DFT results

compound & case & functional & remark & result \\
\hline
Al(Me-amd)(CH3)2 adsorbed on Co(0001) & Me-amd: N,N'-dimethylacetamidinate & optB88-vdW//rev-vdW-DF2 & the same calculation in rev-vdW-DF2 missed its lab check on binding energies & harmonic Gibbs free energy of adsorption at 10 Pa and 200 °C -0.10 eV; harmonic Gibbs free energy of adsorption at 10 Pa and 300 °C 0.23 eV \\
C2H6 adsorbed on Al-terminated NiAl(100) & - & r2SCAN+rVV10//rev-vdW-DF2 & the same calculation in rev-vdW-DF2 missed its lab check on binding energies & harmonic Gibbs free energy of adsorption at 10 Pa and 200 °C 0.73 eV; harmonic Gibbs free energy of adsorption at 10 Pa and 300 °C 0.90 eV; harmonic Gibbs free energy of adsorption at 10 Pa and 400 °C 1.08 eV \\